## MgSn<sub>5</sub>Te<sub>6</sub> (C2/m), (0 1 0) surface plane, 19.8 Å film
GGA-PBEsol results
surface energy: 0.4 J/m2

## ordered InP<sub>0.5</sub>Sb<sub>0.5</sub> (Cm), (0 1 0) surface plane, 10.9 Å film
vdW-DF3-opt1 results
remark: doubtful: it includes the strain energy of another functional's geometry
surface energy: 0.6 J/m2

## Pt<sub>2</sub>Ag (P-3m1), (11-20) surface plane, 12.4 Å film
MACE-MPA-0 (machine-learned potential) results
surface energy: 1.6 J/m2

## YWN<sub>3</sub> (Cmcm), (0 0 1) surface plane, 9.0 Å film
PET-OMAD-S (machine-learned potential) results
surface energy: 1.2 J/m2

## V8Ru (I4/mmm), (101) surface, 8.4 Å film
PET-OMat-S (machine-learned potential) results
surface energy: 2.7 J/m2

## Au<sub>2</sub>GaSn<sub>2</sub> (Cmc2<sub>1</sub>), (0 1 0) surface plane, 13.0 Å film
r²SCAN results
surface energy: 0.6 J/m2

## Nb<sub>4</sub>O<sub>5</sub> (P4<sub>2</sub>/nmc), (0 0 1) surface plane, 4.8 Å film
r2SCAN+SOC results
remark: doubtful: it includes the strain energy of another functional's geometry
surface energy: 2.2 J/m2

## Cu<sub>2</sub>Al<sub>5</sub> (I4/mmm), (1 1 0) surface plane, 9.9 Å film
GAM results
remark: doubtful: it includes the strain energy of another functional's geometry
surface energy: 1.8 J/m2

## In<sub>2</sub>Sn<sub>7</sub> (P-31m), (0001) surface plane, 8.6 Å film
r²SCAN results
surface energy: 0.3 J/m2

## MgTi<sub>2</sub>Nb (P4/mmm), (1 1 0) surface plane, 11.7 Å film
r²SCAN results
surface energy: 1.8 J/m2

## YbPd2Si (Pnma), (010) surface, 10.3 Å film
HISS results
remark: doubtful: it includes the strain energy of another functional's geometry
surface energy: 1.2 J/m2

## IrIn (C2/m), (0 1 0) surface plane, 6.7 Å film
LDA results
remark: doubtful: it includes the strain energy of another functional's geometry
surface energy: 1.7 J/m2

## CaNiPN (P4/nmm), (100) surface, 10.9 Å film
GGA-PBEsol results
surface energy: 1.4 J/m2

## AgS2 (Pa-3), (001) surface, 9.2 Å film
vdW-DF-cx results
surface energy: 0.5 J/m2

## Ba<sub>4</sub>CaAg (P4/mmm), (1 1 0) surface plane, 5.8 Å film
r2SCAN+SOC results
remark: doubtful: it includes the strain energy of another functional's geometry
surface energy: 0.3 J/m2

## NbCoCuIn (F-43m), (1 1 0) surface plane, 6.5 Å film
r²SCAN results
surface energy: 1.8 J/m2

## SrCd<sub>2</sub> (Imma), (1 1 0) surface plane, 6.4 Å film
WC results
surface energy: 1.0 J/m2

## FeSbTe (P2<sub>1</sub>/c), (0 0 1) surface plane, 11.7 Å film
PET-OMat-S (machine-learned potential) results
surface energy: 0.7 J/m2

## Ga5NPAs3 (Imm2), (010) surface, 7.6 Å film
r²SCAN results
surface energy: 0.7 J/m2

## ZrNbMn<sub>2</sub> (P4/mmm), (1 1 0) surface plane, 8.7 Å film
MACE-MPA-0 (machine-learned potential) results
surface energy: 1.8 J/m2

## LaRhNiGa2 (P4/nmm), (100) surface, 6.4 Å film
BEEF-vdW results
remark: doubtful: it includes the strain energy of another functional's geometry
surface energy: 1.2 J/m2

## V<sub>4</sub>CuTe<sub>8</sub> (F-43m), (0 0 1) surface plane, 10.7 Å film
HSE results
remark: doubtful: it includes the strain energy of another functional's geometry
surface energy: 0.4 J/m2

## CaSb (P6<sub>3</sub>/mmc), (11-20) surface plane, 14.2 Å film
HSE results
remark: doubtful
surface energy: 0.7 J/m2

## LaNb<sub>2</sub>Al<sub>4</sub> (I4/mmm), (1 0 0) surface plane, 7.0 Å film
HSE03 results
remark: doubtful: it includes the strain energy of another functional's geometry
surface energy: 1.6 J/m2